Calculated properties

DFT-r2SCAN run on tantalum vanadium silicide TaVSi4 (Cm) finished: average V-site bond length (11 nearest neighbors) = 2.639 Å